First-principles data

With r²SCAN, we obtain for Al4SnO7 (Pmn21) (remark: signs depend on the cell's orientation) a piezoelectric charge coefficient d15 of -4.4 pC/N, a piezoelectric charge coefficient d24 of -6.8 pC/N, a piezoelectric charge coefficient d31 of -0.5 pC/N, a piezoelectric charge coefficient d32 of 0.2 pC/N and a piezoelectric charge coefficient d33 of -11.2 pC/N.
With r²SCAN, we obtain for vanadium oxytrifluoride (VOF3) (P21/c) a 1D RMS atomic displacement (O, 0 K) of 7.2 pm, a 1D RMS atomic displacement (O, 300 K) of 14.9 pm, a 1D RMS atomic displacement (F, 0 K) of 6.6 pm, a 1D RMS atomic displacement (F, 300 K) of 13.4 pm, a 1D RMS atomic displacement (V, 0 K) of 4.5 pm and a 1D RMS atomic displacement (V, 300 K) of 10.9 pm.
Calculations on K2LiBO3 (C2) with r²SCAN (remark: without LO-TO splitting) yield a highest-frequency Γ mode without LO–TO splitting of 1283 cm^-1.
Calculations on rubidium manganese bromide (RbMnBr3) (P63/mmc) with r2SCAN+U+rVV10 and HSE06 yield a frequency of the most intense IR-active phonon of 193 cm^-1, an IR intensity of the most intense mode of 192 km/mol, a total intensity of the IR-active modes of 479 km/mol and a frequency of the highest polar LO mode of 220 cm^-1.